First-principles data

Crystal, Space group, Theory, Quadrupole coupling size (N) [MHz], Highest NQR line (N) [MHz], Field gradient Vzz (S) [×10²¹ V/m²], Field gradient's asymmetry (S), Quadrupole coupling size (S) [MHz], Highest NQR line (S) [MHz]
PbSCNCl, "Pnma, orthorhombic", r²SCAN, 2.14, 1.61, 20.4, 0.12, 34.2, 17.1